DFT results

## beta-Si3N4, N on the Si site (NSi), total magnetic moment 0 μB for q = -1 and 1 μB for q = -2
HISS results
mass-weighted displacement ΔQ between the charge states (-1/-2): 1.26 amu^½ Å
largest displacement of an atom between the charge states (-1/-2): 0.24 Å

## 4H-SiC, vacancy–vacancy complex (VSi–VC), Si on h and C on k, m = 2 μB at charge 0, m = 1 μB at charge -1, q = -1 in a metastable configuration
DD-r²SCAN results
remark: the spin is unsure
mass-weighted displacement ΔQ between the charge states (0/-1): 0.88 amu^½ Å
largest displacement of an atom between the charge states (0/-1): 0.06 Å